{"formula": "the reaction cyclo[C(C(C)(CH3))CHCHC(CH2)CHCH]* → cyclo[C(C(C)(CH3))CHCHC(CH)CHCH]* + H* on Ru(10-11)", "xc": "harmonic transition-state theory on r²SCAN+rVV10//rev-vdW-DF2", "remark": "the same calculation in rev-vdW-DF2 missed its lab check on barriers", "log10(k1/s⁻¹), forward step, T = 200 °C": 9.2, "log10(k1/s⁻¹), forward step, T = 300 °C": 9.9, "log10(k1/s⁻¹), forward step, T = 400 °C": 10.3, "log10(k_rev/s⁻¹) at 300 °C, per site at unit coverages": 7.7}